First-principles data

[PBEsol] barium hexafluoroplumbate (space group R-3m, rhombohedral), neutral lead self-interstitial (Pb_{i}), under +1.6% of biaxial strain in the (0001) plane, 24-atom cell, from the pure elements: formation energy = -2.23 eV
[vdW-DF-C09] Al2NP (space group R3m, rhombohedral), neutral interstitial hydrogen atom (H_{i}), 28-atom cell, from the pure elements (remark: doubtful: it includes the strain energy of another functional's geometry): formation energy = 0.98 eV
[WC] K2S (space group Fm-3m), neutral K vacancy, 24-atom cell, K-rich (remark: doubtful: it includes the strain energy of another functional's geometry): formation energy = 2.97 eV
[r²SCAN] Cu2ScN2I (space group P-6m2, hexagonal), neutral scandium monovacancy (V_{Sc}), 24-atom cell, from the pure elements (remark: doubtful: a reported test of magnetic order or of stability may not show what is said of it): formation energy = 4.30 eV
[PBEsol] SrCaCu2O4 (space group P4/mmm), neutral Ca vacancy, 32-atom cell, from the pure elements: formation energy = 7.63 eV
[PET-OMat-S (machine-learned potential)] Pb3Ga (space group P63/mmc, hexagonal), neutral gallium monovacancy (V_{Ga}), 24-atom cell, Ga-rich: formation energy = 0.16 eV
[PBEsol] monoclinic sodium nickel oxide, neutral nickel-on-sodium antisite (Ni_{Na}), 36-atom cell, from the pure elements (remark: doubtful): formation energy = 2.06 eV
[TPSS] ordered Hf0.5Zr0.5C (space group P4/mmm, tetragonal), neutral zirconium-on-hafnium antisite (Zr_{Hf}), 32-atom cell, from the pure elements (remark: doubtful: it includes the strain energy of another functional's geometry): formation energy = 0.16 eV
[PBE] TiSSe, neutral sulfur-on-selenium antisite (S_{Se}) in a sheet, 36-atom cell, from the pure elements: formation energy = -0.29 eV
[PBEsol] Si3GeSn2 (space group P3m1, trigonal), neutral germanium monovacancy (V_{Ge}), 24-atom cell, from the pure elements (remark: doubtful: it includes the strain energy of another functional's geometry): formation energy = 1.75 eV
[LAK] PbSi4Ge5 (space group Cm, monoclinic), neutral germanium monovacancy (V_{Ge}) (site 4 of 5), 30-atom cell, from the pure elements (remark: doubtful: it includes the strain energy of another functional's geometry): formation energy = 2.85 eV
[PBEsol] shandite-type Pb2Rh3Se2, neutral lead monovacancy (V_{Pb}) (8-fold site), 28-atom cell, from the pure elements: formation energy = 2.48 eV
[PET-OMat-S (machine-learned potential)] Al2Na2K4As3P (space group P1, triclinic), neutral arsenic-on-aluminum antisite (As_{Al}), 24-atom cell, from the pure elements: formation energy = 1.81 eV
[WC] CuPt-ordered GaP0.5As0.5 (space group R3m, rhombohedral), neutral phosphorus-on-arsenic antisite (P_{As}), 28-atom cell, from the pure elements: formation energy = -0.18 eV
[MACE-MPA-0 (machine-learned potential)] cubic Laves phase BiAu2, neutral bismuth monovacancy (V_{Bi}), 24-atom cell, Au-rich: formation energy = 0.45 eV
[AM05] Bi2RuSr (space group C2/m, monoclinic), neutral bismuth monovacancy (V_{Bi}) (8-fold site), 32-atom cell, from the pure elements (remark: doubtful): formation energy = 1.11 eV
[LDA] silver(I) oxide (space group P42/nnm, tetragonal), neutral oxygen self-interstitial (O_{i}), under +1.5% of biaxial strain in the (001) plane, 24-atom cell, Ag-rich: formation energy = 0.70 eV
[PET-MAD-S 1.6 (machine-learned potential)] InAlGa2O6 (space group R3, rhombohedral), neutral interstitial hydrogen atom (H_{i}), 40-atom cell, from the pure elements: formation energy = 0.81 eV
[r²SCAN] stishovite (silica), neutral silicon monovacancy (V_{Si}), 24-atom cell, Si-rich: formation energy = 14.99 eV
[r2SCAN+rVV10] BiSb3S3Te3 (space group Cm), neutral S interstitial, 30-atom cell, from the pure elements (remark: doubtful: it includes the strain energy of another functional's geometry): formation energy = 0.97 eV
[r2SCAN+D3(BJ)] Ga5AlP2As4 (space group Pm), neutral P-on-As antisite (site 3 of 4), 24-atom cell, from the pure elements (remark: doubtful: it includes the strain energy of another functional's geometry): formation energy = -0.14 eV
[PBEsol+D3(BJ)] Zn2CdMgO4 (space group P3m1, trigonal), neutral oxygen monovacancy (V_{O}) (next to 1 Mg and 3 Zn), 32-atom cell, from the pure elements (remark: doubtful: it includes the strain energy of another functional's geometry): formation energy = 4.97 eV
[AM05] AlGa2InSb4 (space group R3m, rhombohedral), neutral aluminum-on-gallium antisite (Al_{Ga}) (site 1 of 2), 32-atom cell, from the pure elements (remark: doubtful: it includes the strain energy of another functional's geometry): formation energy = 0.09 eV
[PBEsol] CSi3 (space group P3m1, trigonal), neutral carbon self-interstitial (C_{i}), 36-atom cell, Si-rich: formation energy = -0.44 eV
[PET-MAD-S 1.6 (machine-learned potential)] Ge5C (space group P3m1), neutral He interstitial, 24-atom cell, Ge-rich: formation energy = 0.89 eV
[PBE] ordered Zr0.25Ti0.75Si2 (space group Amm2, orthorhombic), neutral silicon monovacancy (V_{Si}) (next to 6 Si, 4 Ti and 2 Zr), 36-atom cell, from the pure elements: formation energy = 1.01 eV
[r²SCAN] MgZn3S4 (space group P3m1), neutral S vacancy (site 1 of 4), 32-atom cell, from the pure elements (remark: doubtful: it includes the strain energy of another functional's geometry): formation energy = 4.04 eV
[LDA] PbGe7 (space group P3m1, trigonal), neutral lead monovacancy (V_{Pb}), 32-atom cell, Ge-rich (remark: doubtful: it includes the strain energy of another functional's geometry): formation energy = 2.27 eV
[r²SCAN] LiAl (space group I41/amd), neutral Al-on-Li antisite, under -0.75% of biaxial strain in the (001) plane, 32-atom cell, Al-rich (remark: doubtful: it includes the strain energy of another functional's geometry): formation energy = 0.87 eV
[LDA] molybdenum mononitride (space group P63/mmc, hexagonal), neutral nitrogen monovacancy (V_{N}), 32-atom cell, Mo-rich: formation energy = 0.50 eV
[LDA] NaBi (space group P4/mmm), neutral Bi interstitial, 32-atom cell, Bi-rich (remark: doubtful: it includes the strain energy of another functional's geometry): formation energy = 1.24 eV
[PBEsol] GaInO3 (space group R32, rhombohedral), neutral indium monovacancy (V_{In}), 40-atom cell, from the pure elements: formation energy = 7.94 eV